{"formula": "InSe", "case": "2D sheet, +1% in-plane biaxial strain", "xc": "AM05", "remark": "without LO-TO splitting", "maximum zone-center phonon frequency (no LO-TO splitting) [1/cm]": 224}
{"formula": "La2ScFeO6", "sg": "R-3", "xc": "PET-OMat-S (machine-learned potential)", "remark": "without LO-TO splitting", "maximum zone-center phonon frequency (no LO-TO splitting) [1/cm]": 633}
{"formula": "PbHfO2S", "sg": "P4/mmm", "case": "at 12 GPa", "xc": "DFT (PBEsol)", "remark": "without LO-TO splitting", "maximum zone-center phonon frequency (no LO-TO splitting) [1/cm]": 554}
{"formula": "Pt3S2Se4", "sg": "C2/m", "case": "-2.4% equibiaxial strain in (001), other strain components zero", "xc": "PET-MAD-S 1.6+D3(BJ) (machine-learned potential)", "remark": "doubtful: it relaxed to a cell whose proportions differ from the given one's by over 8%; without LO-TO splitting", "maximum zone-center phonon frequency (no LO-TO splitting) [1/cm]": 328}